First-principles data

Q: What does rMS-RPBEl give for the (10-11) face of lanthanum copper phosphide LaCu2P2 [P-3m1, #164] (12.1 Å film)?
A: The work function φ is 3.79 eV.